Simulation summary

| Formula | Symmetry | System | experimental value | Theory | Remark | Result |
|---|---|---|---|---|---|---|
| Ca2TiSnSi2O10 | P-1 | element: Ca | - | r2SCAN, harmonic | - | lowest optical phonon at Γ (negative if imaginary) by r2SCAN 73 cm⁻¹; highest phonon at Γ without the LO shift by r2SCAN 976 cm⁻¹; lowest phonon among the waves that double the cell (negative if imaginary) by r2SCAN 49 cm⁻¹; most imaginary phonon (negative, or 0 if there is none) by r2SCAN 0 cm⁻¹; top of the phonon spectrum by r2SCAN 1026 cm⁻¹; mean phonon frequency by r2SCAN 432 cm⁻¹ |
| scheelite SrWO4 | I41/a | - | - | AMSET without the carriers' screening of phonons (r2SCAN's bands fitted to HSE06's, with spin-orbit coupling) | - | share of polar phonons in the pure crystal's scattering of electrons at 900 K 98 %; ratio of the best axis's peak power factor with electrons at 900 K by AMSET to the worst axis's at that doping 3.0; peak power factor with electrons at 900 K by AMSET along the best axis 1.6 μW/(cm K²); conductivity with 10¹⁹ electrons per cm³ at 900 K by AMSET 0.00 S/cm; mobility with 10¹⁹ electrons per cm³ at 900 K by AMSET 0.0 cm²/(V s) |
| Tb2PdO4 | Cmce | - | - | HSE06 | 4f levels left out | calculated band gap 1.87 eV |
| Al10Si2O19 | Pm | - | - | r2SCAN+rVV10 | - | net magnetic moment 0.00 μB/atom |
| Ba3Ag4Au4(110) | Immm | - | - | r2SCAN | - | work function 2.91 eV |
| Ba2CuSi2O7 | P-421m | - | - | HSE06 | - | highest vibration at Γ, without the longitudinal shift, in HSE06 997 cm⁻¹; strength of the strongest infrared line in HSE06 1902 km/mol per formula unit; strength per volume of all the infrared lines in HSE06 42.08 km/mol per Å³; share of the strongest infrared line in the strength of all, in HSE06 25 %; frequency of the strongest infrared line in HSE06 898 cm⁻¹ |
| Mg2MnSbO6 | P1 | - | - | r2SCAN+U | - | largest atomic moment 3.35 μB; magnetisation 0.00 T; lead of parallel spins over the best other order -2 meV per magnetic atom |
| Fe8Al(211) | I4/mmm | - | - | r2SCAN | - | work function 4.16 eV |
| Ba4AlNbO8 | Cmmm | - | - | HSE06 | - | net magnetic moment 0.00 μB/atom |
| dolomite-type SrSn(BO3)2 | - | - | - | r2SCAN | - | lattice thermal conductivity in its best direction at 300 K by the Boltzmann equation in r2SCAN 8.78 W/(m K) |
| zinc-blende MgSe | F-43m | - | band gap 4.05 eV (zinc blende, 300 K) | HSE06 | - | calculated band gap 3.60 eV |
| ScSnH | P-6m2 | - | - | r2SCAN | - | density 5.60 g/cm³; energy above competing phases -4 meV/atom; cohesive energy 3.82 eV/atom; states at Fermi level 0.22 per eV per atom |
| Zn2Ge2AsP3 | C2 | temperature: 300, carriers: electrons, doping: 19 | - | r2SCAN | - | ratio of the best axis's peak power factor with electrons at 300 K by AMSET to the worst axis's at that doping 1.2; electrons' deformation potential 3.4 eV; electronic permittivity, as AMSET was given it 11.2; static permittivity, as AMSET was given it 12.8; polar phonon's effective energy 42 meV; longitudinal modulus, as AMSET was given it 150 GPa |
| L12 ScGa3 | Pm-3m | - | - | r2SCAN | - | net magnetic moment 0.00 μB/atom |
| stannite CuZn2InS4 | I-42m | - | - | Boltzmann equation in r2SCAN | - | share of the lattice thermal conductivity that is tunnelling between modes at 300 K by the Boltzmann equation in r2SCAN 1.30 %; ratio of the best direction's lattice thermal conductivity to the worst's at 300 K by the Boltzmann equation in r2SCAN 1.01; lattice thermal conductivity in its worst direction at 300 K by the Boltzmann equation in r2SCAN 13.44 W/(m K); mean width of the phonons, as a share of their frequency, in r2SCAN at 300 K 1.5 %; mean lattice thermal conductivity at 300 K by the Boltzmann equation in r2SCAN 13.55 W/(m K) |
| Y2Ni2In(111) | Cmmm | without spin polarization | - | r2SCAN | - | surface energy 1.23 J/m2 |
| inverse spinel MgIn2O4 | Imma | - | - | Boltzmann equation in r2SCAN | - | share of the lattice thermal conductivity that is tunnelling between modes at 300 K by the Boltzmann equation in r2SCAN 1.48 %; ratio of the best direction's lattice thermal conductivity to the worst's at 300 K by the Boltzmann equation in r2SCAN 1.19; lattice thermal conductivity in r2SCAN at 300 K in the worst direction 18.1 W/(m K); mean width of the phonons, as a share of their frequency, at 300 K by the Boltzmann equation in r2SCAN 1.26 %; mean lattice thermal conductivity at 300 K by the Boltzmann equation in r2SCAN 19.65 W/(m K) |
| BiScTe3 | R3m | - | - | r2SCAN+rVV10 | - | volume 32.4 Å³/atom |
| Nb2Fe3Ir | P63/mmc | - | - | r2SCAN | - | net magnetic moment 0.00 μB/atom |
| ThSi2 | P6/mmm | - | - | the Boltzmann equation for a metal (on r2SCAN's electron-phonon coupling, with PBEsol's spin-orbit correction) | - | mean free path of electrons at 300 K in r2SCAN, with any correction for spin-orbit coupling 8.8 nm; phonon-limited resistivity at 300 K 16.20 μΩ cm; resistivity at 300 K of a square wire 8 nm wide in r2SCAN, with any correction for spin-orbit coupling 26.1 μΩ cm; Drude lifetime of the electrons at 300 K in r2SCAN, with any correction for spin-orbit coupling 10.4 fs; ratio of the highest to the lowest resistivity by direction in r2SCAN, with any correction for spin-orbit coupling 1.81; phonon-limited resistivity at 300 K along the best direction in r2SCAN, with any correction for spin-orbit coupling 13.79 μΩ cm |
| MgHgGe2P4 | I-4 | - | - | HSE06 | - | calculated band gap 1.83 eV |
| Sc2O2S | P63/mmc | (10-10) surface | - | r2SCAN | - | ionization energy 5.99 eV |
| ZrCu4Ag | F-43m | - | - | r2SCAN | - | shear modulus 70 GPa; Young's modulus 181 GPa |
| SrCaLaBiO6 | P21 | - | - | r2SCANh | - | formation energy -2.64 eV/atom |